First-principles data

perovskite-type SrTiO3 in which scandium replaces 1 of the titanium atoms and fluorine replaces 1 of the oxygen atoms in 4 formula units, lowest-energy config. found, stress = 0, SG Pm, pseudocubic a ≤ b ≤ c, single domain, 0 K, const. strain / DFT (LDA) (remark: the same calculation in r2SCAN+rVV10 missed its lab check; functionals disagree on how polar it is; the cell is polar, so this may be a frozen ferroelectric's response; omits the quantum motion that keeps real SrTiO3 non-polar) / mean static permittivity 339 / static permittivity along a 106 / static permittivity along b 124 / static permittivity along c 790
rutile TiO2, (111) film strained 50% of the way to the lattice of RhO2, space group C2/m, the ideal rutile cell's axes a ≤ b, single domain at 0 K and fixed strain / DFT (LDA) (remark: the same calculation in r2SCAN+rVV10 missed its lab check; its symmetry isn't settled; undoped rutile TiO2 comes out much too soft) / mean static permittivity 268 / static permittivity normal to the film 325 / static permittivity along a 220 / static permittivity along b 220 / static permittivity along c 365